LaRu2GeSi (I4mm), Ge_Si^× defect, 25-atom cell | HSE | density of states within about 0.4 eV of the Fermi energy 0.350 states/eV per atom
stannite Cu2HgGeS4 (I-42m), Se_Hg defect, 1 in 4 | CAM-B3LYP | theoretical largest energy gap near the Fermi level 3.880 eV | theoretical electronic gap between occupied and empty levels 3.880 eV; vs experiment: undoped Cu2HgGeS4 (high-temperature orthorhombic, Pmn21): band gap = 1.6 eV
SrGeN2 (P21/c), (001) slab, 13.1 Å film | SCAN+rVV10 | E_vac − E_CBM 1.59 eV
Ca3MgGe8O20 (Pm) | rigid-ion Morse (force field) | G_Hill 85.22 GPa | Hill Young's modulus EH 219.3 GPa | maximum zone-centre vibrational frequency of the computational cell 926.0 cm-1 | ΔE_mix vs. Pbam CaGe2O5 and Pbam MgGe2O5 2.440 meV per atom | νH 0.287 | polycrystalline longitudinal sound velocity 7.565 km s⁻¹
TiIrGe (P-62c) | HSE | density of states within about 0.4 eV of the Fermi energy 0.235 states/eV per atom
Sc2In4TeS7 (Pm) | r2SCAN+D3(BJ) | ΔHf -1.14 eV atom⁻¹
PbZnO2 (P4mm), ultrathin sheet, 1 layer | rev-vdW-DF2 (remark: doubtful) | E_vac − E_CBM 3.81 eV
VW4Si10 (Fmmm), (010) slab, 7.8 Å film | r²SCAN | surface energy γ 2.56 J/m²